Computed values

r2SCAN meta-GGA gives Ce2PaNp3P6 in C2/m a net magnetization of 0.001 T and a spin polarization at the Fermi level of -2 %.

r²SCAN+rVV10 predicts that C<sub>11</sub>H<sub>19</sub>Cl<sub>2</sub>FeN<sub>2</sub>PS in #2 has a net magnetization of 0.12 T.

r²SCAN+rVV10 gives K<sub>2</sub>PuCl<sub>6</sub> in #2 a net magnetization of 0.18 T.

r²SCAN+U gives CsLiMoF<sub>6</sub> in #5 a net magnetization of 0.14 T.

r2SCAN meta-GGA predicts that MgFeRhPt in #216 has a net magnetization of 0.90 T and a spin polarization at the Fermi level of -69 %.

r2SCAN meta-GGA predicts that Ca<sub>2</sub>MgRuO<sub>6</sub> in #14 has a net magnetization of 0.21 T and a spin polarization at the Fermi level of 100 %.

r2SCAN meta-GGA gives Ba<sub>6</sub>Ca<sub>7</sub> in #166 a net magnetization of 0.014 T and a spin polarization at the Fermi level of 6 %.

r²SCAN+U predicts that Ba<sub>2</sub>VO<sub>4</sub> in #62 has a net magnetization of 0.097 T.